Calculated properties

HSE03 run on tetragonal AgPtPd2 (space group P4/mmm, #123) finished: calculated band gap = 0.0 eV
MS1 run on hexagonal Re2GaC (space group P6_3/mmc, #194) finished: calculated band gap = 0.0 eV
DSH run on trigonal BeZn7S5Se3 (space group P3m1, #156) finished: calculated band gap = 3.4 eV
HSE06 run on orthorhombic HfSnO4 (space group Cmmm, #65), 7.5 GPa finished: calculated band gap = 4.4 eV
PBEsol run on orthorhombic CaMg2CdO4 (space group Cmmm, #65), +1.5% (001) biaxial strain finished: calculated band gap = 2.1 eV
evGW0@PBEsol run on RbAlO2 (space group I-42d) finished: calculated band gap = 6.5 eV
HSE06 run on Ba2Sc2O5 (space group P4/mmm), at 9 GPa finished: calculated band gap = 3.0 eV
HSE06 run on hexagonal zinc sulfide, uniaxially strained by -1.5% along [1-100] finished: calculated band gap = 3.4 eV [lab value: unstrained ZnS (2H, P63mc): band gap 3.91 eV (2 K, gap at Gamma)]